Calculated properties

DFT (PBEsol) predicts that KNi2Se2(100) in I4/mmm (5.8 Å film) has a surface energy of 0.52 J/m².
rigid-ion Morse (force field) gives ordered Mg0.5Zn0.5O(11-20) in R-3m (7.5 Å film) a surface energy of 1.98 J/m².